Computed values

HSE06 on r2SCAN geometries run on non-crystalline In-Zn oxide of metal composition In:Zn = 2:1, In atom (bonded to 6 O at 2.12 to 2.41 Å), pristine structure from quench run 8 (remark: such values missed their lab check, which had only other elements; a learned potential made the glass; the sign means little, as η is near 1) finished: ¹¹⁵In quadrupole coupling C_Q (eQV_zz/h) = 146 MHz
r2SCAN run on amorphous In-Ga-Zn oxide (In:Ga:Zn = 3:1:1), In atom (bonded to 6 O; 3.62 Å from the defect) at an O vacancy with one H 2.8 Å away (charge -1; as H on metal; the missing O was bonded to 3 In and 1 Ga; the metals nearest to the vacant site are Ga at 1.4 Å, In at 2.0 Å, In at 2.5 Å, In at 3.6 Å and Ga at 3.9 Å) (remark: such values missed their lab check, which had only other elements; a learned potential made the glass; metals trap two of the electrons, and in HSE06 such forms are almost never as stable as charge +1) finished: ¹¹⁵In quadrupole coupling C_Q (eQV_zz/h) = -111 MHz, EFG asymmetry parameter η = 0.14
r2SCAN run on non-crystalline In-Ga oxide of metal composition In:Ga = 2:1, In atom (bonded to 6 O; 3.96 Å from the defect) at an O vacancy holding one H (charge -1; as H on metal; the missing O was bonded to 2 In and 1 Ga; nearest metals In at 1.6 Å, Ga at 1.8 Å, In at 2.2 Å, In at 3.5 Å and In at 3.5 Å) (remark: such values missed their lab check, which had only other elements; a learned potential made the glass; it may ionize in a larger cell; metals trap two of the electrons, and in HSE06 such forms are almost never as stable as charge +1; the sign means little, as η is near 1) finished: ¹¹⁵In quadrupole coupling C_Q (eQV_zz/h) = 61 MHz, EFG asymmetry parameter η = 0.94
HSE06 on r2SCAN geometries run on non-crystalline In-Zn oxide of metal composition In:Zn = 5:1, In atom (bonded to 5 O; 3.22 Å from the defect) at interstitial H (charge +1; as a hydroxyl; nearest metals In at 2.7 Å, Zn at 2.7 Å, In at 2.8 Å, In at 2.9 Å and In at 3.2 Å) (remark: such values missed their lab check, which had only other elements; a learned potential made the glass; includes a lasting rearrangement of the glass) finished: ¹¹⁵In quadrupole coupling C_Q (eQV_zz/h) = 142 MHz
LAK on r2SCAN geometries run on amorphous In-Ga-Zn-O (In:Ga:Zn = 2:3:1), In atom (bonded to 6 O; to 5 O without the defect; 2.64 Å from the defect) at interstitial H (charge +1; as a hydroxyl; nearest metals Zn at 2.5 Å, Ga at 2.6 Å, In at 2.6 Å, In at 2.7 Å and In at 2.7 Å) (remark: such values missed their lab check, which had only other elements; a learned potential made the glass; the sign means little, as η is near 1) finished: ¹¹⁵In quadrupole coupling C_Q (eQV_zz/h) = -206 MHz
r2SCAN run on non-crystalline In-Ga oxide of metal composition In:Ga = 3:1, In atom (bonded to 5 O at 2.10 to 2.24 Å), pristine structure from quench run 7 (remark: such values missed their lab check, which had only other elements; a learned potential made the glass; the sign means little, as η is near 1) finished: ¹¹⁵In quadrupole coupling C_Q (eQV_zz/h) = -238 MHz, EFG asymmetry parameter η = 0.96
r2SCAN run on amorphous In-Ga-Zn-O (In:Ga:Zn = 10:1:1), In atom (bonded to 6 O; 3.50 Å from the defect) at interstitial H (charge -1; as a hydroxyl; nearest metals Ga at 2.7 Å, Zn at 2.7 Å, In at 2.8 Å, In at 3.0 Å and In at 3.2 Å) (remark: such values missed their lab check, which had only other elements; a learned potential made the glass; it may ionize in a larger cell; metals trap two of the electrons, and in HSE06 such forms are almost never as stable as charge +1; includes a lasting rearrangement of the glass) finished: ¹¹⁵In quadrupole coupling C_Q (eQV_zz/h) = -211 MHz, EFG asymmetry parameter η = 0.44
r2SCAN run on amorphous In-Ga-Zn-O (In:Ga:Zn = 2:1:3), In atom (bonded to 6 O at 2.07 to 2.42 Å), pristine structure from quench run 7 (remark: such values missed their lab check, which had only other elements; a learned potential made the glass; the sign means little, as η is near 1) finished: ¹¹⁵In quadrupole coupling C_Q (eQV_zz/h) = 213 MHz, EFG asymmetry parameter η = 0.92